Computed values

Ti2MoAl3 in Cmmm, (100) surface, 6.1 Å film by HSE12 (remark: doubtful: it includes the strain energy of another functional's geometry) -> surface energy 1.90 J/m2
CrGa₂Sb₂ in Ibam, (010)-oriented surface, 17.5-Å-thick slab by optB86b-vdW -> density of states within about 0.2 eV of the Fermi level 0.183 states/eV per atom, spin polarisation near the Fermi level 24.26 %, largest spin moment on one atom 2.007 μB
Pd7Ag in Fm-3m, neutral Pd vacancy (next to 2 Ag and 10 Pd), 32-atom cell, Ag-rich by DFT (PBEsol) (remark: doubtful) -> formation energy 1.39 eV
RhAu₈ in I4/mmm, (001)-oriented surface, 4.1-Å-thick slab by r2SCAN meta-GGA (remark: doubtful) -> density of states within about 0.2 eV of the Fermi level 0.628 states/eV per atom
InGa₃As₄ in Pm, neutral As on the In site, 32-atom simulation cell by r2SCAN0 -> theoretical widest gap near the Fermi level 0.979 eV, theoretical gap between filled and empty levels 0.979 eV [expt.: In0.25Ga0.75As (alloy, F-43m): band gap = 1.18 eV (film, strained on GaAs, optical measurement)]
ZrMoN₂ in R3̄ by r2SCAN meta-GGA -> lattice constant a 5.153 Å, lattice constant c 17.40 Å
Li₂PtH₆ in Fm3̄m, (111)-oriented surface, 3.8-Å-thick slab by HSE06 hybrid DFT -> surface energy 0.12 J/m2
Ta2WTiC4 in I-4m2 by PET-MAD-S 1.6 (machine-learned potential) -> lowest optical phonon at the zone centre (negative if imaginary) 57.68 cm⁻¹
Co3Ni3In2 in Amm2, neutral In-on-Ni antisite (site 1 of 2), 32-atom cell, from the pure elements by MACE-MPA-0 (machine-learned potential) -> formation energy 0.90 eV
Sc4AsSe3 in I4/mmm, Sb substituting for As, 1 in 4 by r2SCAN meta-GGA -> density of states within about 0.4 eV of the Fermi level 0.525 states/eV per atom
InGa₃PSb₃ in P1 by SCAN+rVV10 (remark: doubtful: it includes the strain energy of another functional's geometry) -> formation energy -0.14 eV/atom
SnSeTe in C2/m by v2-sregTM -> theoretical band gap 0.00 eV
Ti₄NbAl₁₁ in P4mm, neutral Ti-site vacancy (site 4 of 4), 64-atom simulation cell by HSE06 hybrid DFT -> density of states within about 0.4 eV of the Fermi level 0.297 states/eV per atom
InAl₅As₅Sb in Cm, neutral H interstitial, 36-atom simulation cell by HLE17 -> theoretical widest gap near the Fermi level 1.327 eV, theoretical gap between filled and empty levels 0.000 eV
SbS₂ in C2/m by DD-r2SCANH -> theoretical widest gap near the Fermi level 1.685 eV, theoretical gap between filled and empty levels 1.685 eV
In₃AlAs₃Sb in Pmm2 by HSE06 hybrid DFT -> theoretical widest gap near the Fermi level 0.688 eV, theoretical gap between filled and empty levels 0.688 eV
ZrIrAs in P6̄2m, (101̄0)-oriented surface, 11.4-Å-thick slab by PET-MAD-S 1.6 (machine-learned potential) -> surface energy 1.87 J/m2
2H-Au, Cu substitutional, 1 out of 36 by WC (remark: doubtful) -> density of states within about 0.4 eV of the Fermi level 0.316 states/eV per atom
Zn₂SiF₈ in C2/m, (100)-oriented surface, 8.7-Å-thick slab by AM05 -> ionization potential 7.89 eV
TiAgCuAl in P4mm, neutral Al vacancy, 32-atom cell by r2SCAN meta-GGA -> density of states within about 0.4 eV of the Fermi level 0.721 states/eV per atom
Cs₂Pd₃S₄ in Fmmm by HISS -> theoretical smallest direct gap 3.042 eV
Mg3IrCu2 in P-3m1 by DFT (PBEsol) (remark: without LO-TO splitting) -> highest zone-center phonon 320 cm-1
Mg₃In₂Ga in Cmmm, (010)-oriented surface, 13.6-Å-thick slab by r2SCAN meta-GGA -> work function 3.90 eV
Cs₃KNa₂As₂ in C2/m by DFT (PBEsol) -> formation energy -0.28 eV/atom